TaNb7P8 (Cmm2), O substituting for P (site 3 of 5), 12.5% O by DFT-PBEsol → electronic DOS in a window of about ±0.4 eV centered on the Fermi energy 0.342 states/eV per atom
intermetallic Pd12Au3Bi (P4/mmm), Ag incorporated on the Pd sublattice (site 3 of 5), 1 in 24 by r2SCAN+SOC → electronic DOS in a window of about ±0.4 eV centered on the Fermi energy 0.968 states/eV per atom
In3N2As (P3m1) by DFT-PBEsol → electronic DOS in a window of about ±0.4 eV centered on the Fermi energy 0.155 states/eV per atom
intermetallic Ta3Rh (Pm-3n) by MGGAC → electronic DOS in a window of about ±0.4 eV centered on the Fermi energy 0.612 states/eV per atom